Calculated properties

| formula | space group | functional | average electron effective mass [m₀] |
|---|---|---|---|
| RbCeON | R3m | r2SCAN meta-GGA | 14.00 |
| NaMgHgSb | F$\bar{4}$3m | r2SCAN meta-GGA | 0.25 |
| Zr2Ir2BiAs | Pm | r2SCAN meta-GGA | 0.11 |
| CsBa2Br5 | P21/c | r2SCAN+rVV10 | 0.75 |